Relaxed structures from a DFT study of an O vacancy near the interface of Al2O3 on Si(001)

They can include metastable forms and reference structures, such as a clean host or a free molecule. Learned potentials proposed many of the starting structures, and made any amorphous part.

A periodic cell (Al108H8O185Si208), relaxed in HSE06:
509
Lattice="10.8885 10.8885 0 -10.8885 10.8885 0 0.0498 0.3116 31.9149" pbc="T T T"
O 1.399 4.224 0.095
O -6.869 7.096 0.128
O 4.02 7.094 0.135
O 1.428 15.116 0.09
Si -2.516 2.585 0.549
Si 0.205 5.294 0.55
Si -5.794 5.928 0.54
Si 5.099 5.93 0.547
Si -4.886 10.424 0.506
Si 6.003 10.428 0.512
Si -2.519 13.476 0.561
Si 0.227 16.181 0.551
Si -0.184 0.472 0.67
Si 2.529 3.185 0.72
Si 3.02 8.249 0.73
Si -7.865 8.258 0.718
Si -3.158 8.77 0.669
Si 7.73 8.771 0.668
Si -0.197 11.351 0.693
Si 2.545 14.069 0.731
Si 1.365 6.958 1.82
Si -4.02 12.227 1.844
Si 6.874 12.23 1.842
Si 1.373 17.853 1.817
Si -1.346 4.17 1.898
Si -4.101 6.981 1.853
Si 6.79 6.984 1.859
Si -1.399 9.713 1.898
Si 9.499 9.72 1.88
Si -1.338 15.063 1.896
Si 1.414 1.556 1.994
Si 4.094 4.34 1.98
Si -6.59 9.676 2.002
Si 4.298 9.674 2.005
Si 1.416 12.442 1.995
Si 4.1 15.233 1.989
Si -2.703 5.598 3.181
Si 0.028 8.322 3.186
Si -8.052 11.044 3.247
Si -5.378 13.73 3.155
Si 5.516 13.73 3.157
Si -2.698 16.489 3.181
Si 0.028 19.215 3.179
Si -0.01 2.866 3.344
Si 2.7 5.659 3.317
Si 2.837 11.042 3.251
Si -0.007 13.754 3.345
Si 2.702 16.553 3.319
Si -5.36 8.274 3.384
Si 5.53 8.275 3.387
Si -2.688 11.035 3.361
Si 8.209 11.034 3.353
Si -4.042 4.219 4.555
Si -1.34 6.965 4.568
Si -9.474 9.676 4.56
Si 1.414 9.675 4.563
Si -6.737 12.431 4.603
Si 4.154 12.432 4.604
Si -4.042 15.107 4.551
Si -1.336 17.857 4.566
Si -1.332 1.507 4.699
Si 1.375 4.254 4.653
Si -6.791 6.963 4.684
Si 4.096 6.961 4.681
Si -4.015 9.648 4.711
Si 6.879 9.651 4.708
Si -1.333 12.396 4.7
Si 1.377 15.144 4.652
Si 0.069 0.129 5.972
Si -2.704 2.898 5.993
Si 2.767 2.88 5.972
Si -5.402 5.564 5.959
Si 0.015 5.622 5.981
Si 5.487 5.564 5.956
Si -8.146 8.342 5.992
Si -2.648 8.29 6.02
Si 2.743 8.34 5.993
Si 8.242 8.291 6.019
Si 0.069 11.018 5.973
Si -5.404 11.054 5.995
Si 5.488 11.055 5.994
Si -2.705 13.788 5.992
Si 2.768 13.769 5.971
Si 0.016 16.513 5.979
Si 1.412 1.503 7.335
Si 4.129 4.23 7.328
Si -1.332 4.252 7.345
Si -4.044 6.926 7.338
Si 6.845 6.927 7.336
Si 1.393 6.971 7.347
Si -6.778 9.691 7.347
Si -1.284 9.671 7.345
Si 4.113 9.691 7.345
Si 9.606 9.672 7.345
Si 1.413 12.392 7.334
Si -1.332 15.142 7.343
Si 4.129 15.119 7.33
Si 1.394 17.86 7.347
Si -4.045 12.413 7.359
Si 6.845 12.414 7.361
Si 0.034 2.867 8.688
Si -2.681 5.596 8.719
Si 2.776 5.596 8.684
Si -5.405 8.311 8.687
Si 0.053 8.33 8.718
Si 5.485 8.311 8.687
Si -8.134 11.035 8.715
Si -2.653 11.039 8.691
Si 2.755 11.035 8.713
Si 8.236 11.039 8.693
Si -5.415 13.777 8.704
Si 0.034 13.757 8.686
Si 5.474 13.777 8.705
Si -2.681 16.485 8.718
Si 2.776 16.485 8.685
Si 0.054 19.219 8.719
Si 1.405 4.233 10.03
Si -4.018 9.669 10.036
Si 6.87 9.669 10.036
Si -6.768 12.403 10.04
Si 4.121 12.402 10.04
Si 1.405 15.121 10.029
Si -1.315 1.51 10.086
Si -4.04 4.232 10.068
Si -6.752 6.945 10.065
Si 4.137 6.944 10.063
Si -1.322 6.985 10.055
Si -9.492 9.68 10.095
Si 1.397 9.681 10.093
Si -1.315 12.399 10.083
Si -4.04 15.121 10.065
Si -1.322 17.874 10.054
Si -2.709 2.861 11.438
Si 2.745 2.852 11.39
Si -5.352 5.615 11.441
Si 0.047 5.615 11.368
Si -8.123 8.297 11.42
Si -2.675 8.325 11.441
Si 2.765 8.296 11.418
Si 8.213 8.324 11.441
Si -5.363 11.067 11.362
Si 5.526 11.067 11.364
Si -2.709 13.75 11.436
Si 2.745 13.74 11.389
Si -5.352 16.503 11.439
Si 0.048 16.505 11.367
Si 0.032 0.144 11.476
Si 0.031 11.033 11.474
Si -1.345 4.293 12.703
Si -6.7 9.688 12.669
Si 4.188 9.685 12.667
Si -6.725 15.071 12.69
Si 4.164 15.069 12.691
Si -1.344 15.181 12.699
Si 1.405 1.522 12.813
Si 1.384 6.935 12.778
Si -1.365 9.688 12.848
Si 9.524 9.686 12.849
Si -4.056 12.376 12.828
Si 1.405 12.409 12.81
Si 6.833 12.376 12.832
Si 1.385 17.824 12.779
Si -3.984 6.967 12.852
Si -3.984 17.853 12.851
Si 2.824 5.521 14.006
Si 2.826 16.409 14.006
Si -0.049 2.944 14.059
Si -5.36 8.424 14.102
Si 5.527 8.419 14.101
Si -8.025 10.993 14.057
Si 2.863 10.99 14.054
Si -0.047 13.833 14.055
Si -2.607 5.572 14.223
Si -0.008 8.279 14.16
Si -5.435 13.756 14.162
Si 5.453 13.757 14.165
Si -2.605 16.458 14.22
Si -0.008 19.166 14.161
Si -2.737 11.041 14.271
Si 8.152 11.039 14.272
Si -6.732 6.968 15.258
Si 4.155 6.965 15.26
Si 1.444 4.191 15.358
Si -9.441 9.669 15.355
Si 1.449 9.667 15.354
Si 1.445 15.077 15.357
Si -1.39 1.655 15.519
Si -6.785 12.37 15.549
Si 4.103 12.363 15.547
Si -1.389 12.545 15.515
Si -4.045 15.083 15.522
Si 6.84 15.087 15.527
Si -1.288 6.946 15.675
Si -4.118 9.691 15.709
Si 6.772 9.683 15.706
Si -1.285 17.828 15.675
Si -10.417 11.492 16.395
Si 0.469 11.489 16.391
Si -5.187 5.907 16.641
Si 5.7 5.895 16.637
Si 2.679 8.133 16.615
Si -8.728 13.176 16.564
Si 2.16 13.17 16.556
Si 2.677 19.02 16.612
Si 0.521 5.808 16.75
Si 0.524 16.69 16.755
Si -2.911 8.109 17.02
Si -2.928 13.616 17.04
Si 7.951 13.612 17.04
Si -2.914 18.985 17.016
O 1.571 7.019 17.146
Si -5.291 11.33 17.086
Si 5.596 11.316 17.082
O 1.572 17.905 17.146
O -4.036 6.92 17.28
O -4.034 17.794 17.271
O -3.919 12.275 17.505
O 6.96 12.272 17.498
H 4.929 5.335 17.763
O -7.303 8.711 17.799
O 3.589 8.712 17.801
H -10.725 11.192 17.822
H 0.16 11.196 17.82
H 4.924 16.242 17.766
O 2.187 2.358 18.226
O 0.434 5.048 18.199
O 2.189 13.239 18.219
O 0.445 15.928 18.204
O 8.513 8.742 18.388
O -2.368 8.759 18.388
O -2.613 3.336 18.473
O -2.599 14.233 18.471
O -5.695 11.28 18.721
O 5.203 11.252 18.721
Al 1.056 3.635 19.239
Al 1.075 14.508 19.239
O -9.402 10.038 19.294
O 1.484 10.03 19.285
Al -9.283 11.748 19.283
Al 1.616 11.737 19.277
Al -3.861 11.784 19.403
Al 7.017 11.765 19.397
Al -7.166 8.266 19.456
Al 3.735 8.259 19.456
O 2.487 4.675 19.606
O -5.472 7.6 19.628
O 5.436 7.608 19.608
O -2.105 11.498 19.605
O 8.775 11.479 19.578
O 2.514 15.55 19.591
O 0.332 2.06 19.658
Al 1.155 6.051 19.748
O 0.351 12.936 19.675
O -5.504 15.601 19.835
O 5.433 15.57 19.83
Al 1.164 16.924 19.75
O -2.968 5.608 19.851
Al -2.242 9.636 19.928
Al 8.637 9.619 19.923
O -2.976 16.492 19.87
Al -4.626 6.147 20.046
O 2.246 7.474 20.001
O 2.241 18.36 20.002
Al -3.275 3.771 20.139
O -0.2 7.208 20.091
Al -3.24 14.658 20.146
Al -4.637 17.035 20.053
O -0.198 18.075 20.093
O -3.983 10.169 20.299
O 6.908 10.156 20.319
O -4.304 13.19 20.314
O 6.579 13.167 20.314
Al 0.849 19.66 20.346
Al 0.855 8.781 20.358
Al -6.449 11.111 20.401
Al 4.452 11.087 20.41
O -8 11.946 20.511
O 2.906 11.93 20.494
Al -1.076 1.604 20.583
Al 3.884 4.44 20.596
O 0.259 4.683 20.562
Al -1.047 12.485 20.623
Al 3.916 15.292 20.572
O 0.294 15.548 20.572
Al -1.769 6.629 20.691
O -6.606 9.416 20.678
O 4.292 9.394 20.698
Al -1.769 17.511 20.706
O -0.723 9.621 20.811
O -0.731 20.482 20.797
Al -4.869 8.73 20.955
Al 6.03 8.701 20.977
O -1.829 3.122 21.147
O -2.813 8.107 21.077
O -2.812 18.982 21.09
O -1.811 14.014 21.159
O -6.747 13.93 21.632
O 4.14 13.9 21.628
O -4.751 6.581 21.795
O 6.103 6.616 21.798
O -5.668 11.628 21.916
O 5.237 11.606 21.922
O -0.279 0.898 21.975
O 3.392 5.49 22.039
O -0.263 11.812 22.033
O 3.427 16.355 22.001
Al -0.449 4.448 22.136
O 1.378 9.2 22.117
Al -8.056 12.807 22.057
Al 2.816 12.773 22.053
Al -5.033 13.396 22.067
Al 5.857 13.373 22.067
O -3.949 14.945 22.055
O 6.935 14.928 22.055
Al -0.439 15.313 22.139
O 1.367 20.083 22.114
O -1.806 5.689 22.22
O -1.783 16.575 22.235
O 1.537 3.124 22.349
O 1.54 13.985 22.384
Al -0.242 10.033 22.518
Al -0.268 20.903 22.5
O -4.686 9.141 22.718
O 6.242 9.13 22.743
Al 4.683 17.31 22.747
Al 4.65 6.461 22.765
Al -2.671 8.438 22.879
Al 8.205 8.436 22.896
Al -4.228 10.935 22.906
Al 6.68 10.922 22.898
O 7.376 12.548 22.908
O -3.53 12.563 22.911
Al -2.558 3.112 22.954
Al 2.166 4.634 23.022
Al -2.557 14.007 22.968
Al 2.189 15.512 22.974
O 0.738 16.479 23.044
Al -3.644 5.568 23.092
O 0.711 5.598 23.066
Al -3.675 16.456 23.113
O -6.89 7.912 23.234
O -0.887 8.303 23.185
O -2.551 10.211 23.24
O 8.385 10.219 23.224
O -0.886 19.193 23.197
O 3.994 7.97 23.26
O 2.176 11.754 23.323
Al 0.417 1.784 23.391
O -0.801 3.139 23.41
Al 2.438 8.773 23.412
O -8.767 11.835 23.352
O -0.811 14.047 23.434
Al 2.437 19.576 23.37
Al 0.432 12.681 23.508
Al 0.012 17.852 23.936
Al 0.028 6.999 23.958
O -3.232 7.152 23.951
O -5.626 13.616 23.975
O 5.306 13.608 23.969
O -5.405 16.438 23.982
O 5.512 16.432 23.992
O -3.225 18.027 23.968
Al -5.896 9.16 24.235
O -0.16 10.831 24.237
O -0.135 21.795 24.24
O -2.889 4.351 24.295
Al 4.993 9.174 24.282
O -2.927 15.232 24.308
O 3.002 15.025 24.439
O 2.964 4.132 24.495
O -5.158 10.821 24.488
O 5.75 10.821 24.492
O 1.481 7.842 24.578
O -7.665 9.74 24.602
O 1.477 18.688 24.566
O 3.216 9.755 24.724
Al -6.152 15.09 24.736
Al 4.765 15.077 24.712
Al -1.773 10.489 24.828
Al 9.133 10.511 24.824
Al -8.695 11.194 25.042
Al 2.165 11.331 25.084
Al -5.831 12.297 25.086
Al 5.098 12.302 25.091
O 1.064 12.938 25.284
O -0.616 17.012 25.348
O -0.616 6.169 25.371
Al -2.003 5.078 25.596
Al -3.497 7.686 25.639
O -5.191 8.286 25.628
O 5.723 8.289 25.645
O -7.49 12.379 25.639
Al -2.016 15.947 25.594
Al 7.417 7.69 25.661
O -2.345 9.051 25.688
O 8.566 9.065 25.668
O 3.466 12.456 25.678
Al 2.17 3.026 25.82
Al 2.347 14.026 25.85
Al 2.016 8.45 26.203
O -2.364 11.495 26.175
O 8.542 11.5 26.179
Al 1.975 19.245 26.211
O -3.165 6.107 26.433
O -9.422 10.144 26.407
O 1.452 10.235 26.435
O 4.512 15.219 26.486
O -6.295 15.306 26.5
O -3.137 16.998 26.454
O -5.04 12.901 26.56
O 5.88 12.892 26.574
O 1.865 15.762 26.6
O 1.862 4.92 26.688
O -1.02 4.249 26.825
O 3.488 7.455 26.76
O -1.017 15.102 26.811
O 3.465 18.306 26.752
Al 0.279 5.782 26.946
Al 0.279 16.594 26.915
Al 3.444 5.717 27.059
Al 3.423 16.575 27.07
O 0.802 7.557 27.188
Al -3.554 12.262 27.179
Al 7.365 12.266 27.195
O 0.778 18.363 27.185
Al -2.667 9.766 27.346
Al 8.252 9.777 27.338
Al -5.691 8.12 27.412
Al 5.208 8.125 27.421
O 7.284 8.303 27.642
O -3.65 8.293 27.653
Al -10.441 10.885 27.707
Al 0.419 10.868 27.746
Al 4.747 13.749 27.696
O -8.031 13.789 27.679
Al -6.126 13.809 27.69
O 2.771 13.754 27.722
O -0.955 9.743 27.933
O -0.919 20.626 27.901
Al -1.207 2.991 27.994
Al -1.222 13.867 28.006
Al -3.27 6.597 28.16
O -3.836 10.888 28.217
O 7.082 10.894 28.231
O -2.932 13.536 28.174
O 7.968 13.556 28.169
Al -3.255 17.494 28.181
O -0.294 1.513 28.342
O -5.237 6.543 28.252
O 5.696 6.581 28.295
O -0.263 12.417 28.333
O -6.195 9.431 28.375
O 4.717 9.441 28.38
O -1.462 6.914 28.53
Al -0.258 8.158 28.481
Al -0.246 19.041 28.474
O -1.455 17.809 28.581
Al 1.921 4.25 28.695
O 0.5 5.279 28.707
O 0.505 16.103 28.681
O 3.356 5.306 28.836
O 4.45 12.245 28.8
O -6.417 12.262 28.803
Al 1.913 15.08 28.806
O 3.332 16.153 28.841
O -9.06 10.987 28.899
O 1.804 10.95 28.942
Al -8.147 12.477 28.913
Al 2.72 12.432 28.958
O -5.257 14.694 28.978
O 5.622 14.671 28.963
Al -5.431 10.757 29.131
Al 5.482 10.758 29.138
O -2.927 5.246 29.294
O -2.904 16.115 29.288
Al 5.024 5.426 29.43
Al 5.015 16.29 29.42
Al -3.58 14.534 29.544
Al 7.31 14.539 29.536
Al -1.074 5.43 29.629
Al -1.068 16.308 29.632
O -0.989 3.53 29.678
O -0.992 14.398 29.691
O 1.654 2.762 29.779
O 0.588 19.538 29.841
O 0.526 8.63 29.887
O 1.657 13.602 29.866
Al 0.002 2.113 30.146
Al -0.019 12.979 30.178
Al -9.454 9.993 30.352
Al 1.396 9.96 30.388
O -5.17 10.891 30.851
O 5.72 10.91 30.856
O -10.439 11.38 31.03
O 0.412 11.352 31.049
O -5.352 16.473 31.05
O 5.515 16.463 31.04
O -0.624 6.017 31.194
H -2.682 8.701 31.205
H 8.196 8.698 31.201
O -3.347 14.065 31.17
O 7.541 14.067 31.162
O -0.583 16.898 31.182
O -8.275 9.618 31.504
O 2.601 9.606 31.517
H -7.542 13.739 31.537
H 3.385 13.74 31.561
O -1.095 2.006 31.885
O -1.098 12.892 31.901
